First-principles data

Q: What does HISS give for N on Si's site with added H near the interface of nitrided SiO2 on Si(001) (located in Si, interface 1 at a distance of 2.6 Å) (remark: one site in one model; one charge is only metastable; includes a wider rearrangement of the stack; the same calculation in HSE06 missed its lab check)?
A: The thermodynamic transition level ε(-1/-2) relative to the Si valence band maximum is 1.77 eV.

Task: estimate the HISS result for a •N=Si2 center near the interface of Si3N4 on Si(001) (located in Si, interface 1 at a distance of 0.6 Å) (remark: one site in one model; the same calculation in HSE06 failed its lab check).
Answer: thermodynamic transition level ε(0/-1) relative to the Si valence band maximum 0.38 eV

Task: estimate the TASK result for interstitial H near the interfaces of the Hf0.5Zr0.5O2/SiO2 stack on Si(001) (in amorphous SiO2, 1.3 Å from interface 1 (SiO2 on the top Si(001) surface), bonded to 1 Si for q = +1 and 1 Si for q = -1) (remark: one site in one model; its rebonding leaves an atom further out short of a bond; not converged with the cell's size; the same calculation in HSE06 missed its lab check).
Answer: thermodynamic transition level ε(+1/0) relative to the Si valence band maximum 0.24 eV

Task: estimate the HISS result for an O vacancy near the interface of HfO2/SiO2 on Si(001) (model 2) (a-SiO2, 0.6 Å from interface 3, the 2nd SiO2/HfO2 interface, 1 Hf + 1 Si nearest neighbours) (remark: one site in one model; a nearby site is lower; a lower state of another sort isn't counted; the same calculation in HSE06 missed its lab check).
Answer: thermodynamic transition level ε(+2/0) relative to the Si valence band maximum 0.12 eV